compound & system & method & remark & result \\
\hline
bilayer of WSiGeN4 (N-Si-N-W-N-Ge-N from the bottom) on MoSi2N4 midway between AbBcBbA BaAcAaB and AbBcBbA CbBaBbC stacking & stacking order: bottom → top, anions: uppercase, in-plane lattices: strained to match & HSE06-D3(BJ) on r²SCAN+rVV10 geometries & not checked against measurements; sensitive to the layer spacing, which this method didn't relax & stacking energy relative to AbBcBbA BaAcAaB 53.95 meV per unit cell \\
bilayer of MoSiGeN4 (N-Si-N-Mo-N-Ge-N from the bottom) with its upper layer shifted 1/6 of the cell's long diagonal from AbBcBbA AcCbCcA stacking & sites lettered from the bottom, anions in capitals, AbBcBbA BaAcAaB is at 1/3 & r²SCAN+rVV10 & not checked against measurements & stacking energy relative to AbBcBbA BaAcAaB 59.17 meV per unit cell; distance from the top atomic plane of the lower layer to the bottom atomic plane of the upper layer 3.151 Å; change in electrostatic potential from the bottom vacuum to the top vacuum -1059.6 mV \\
bilayer of WSiGeN4 (N-Ge-N-W-N-Si-N from the bottom) on WSi2N4 with its upper layer shifted 5/6 of the cell's long diagonal from AbBcBbA AcCbCcA stacking & sites lettered from the bottom, anions in capitals, strained to a common lattice, AbBcBbA BaAcAaB is at 1/3 & r²SCAN+rVV10 & not checked against measurements & stacking energy relative to AbBcBbA BaAcAaB 63.47 meV per unit cell; distance from the top atomic plane of the lower layer to the bottom atomic plane of the upper layer 3.214 Å; change in electrostatic potential from the bottom vacuum to the top vacuum 541.7 mV \\
bilayer of WSiGeN4 (N-Ge-N-W-N-Si-N from the bottom) on WSiGeN4 (N-Si-N-W-N-Ge-N from the bottom) midway between AbBcBbA BaAcAaB and AbBcBbA CbBaBbC stacking & stacking sequence read from the bottom up, capital letters denote anions & HSE06-D3(BJ) on r²SCAN+rVV10 geometries & not checked against measurements; sensitive to the layer spacing, which this method didn't relax & stacking energy relative to AbBcBbA BaAcAaB 46.09 meV per unit cell \\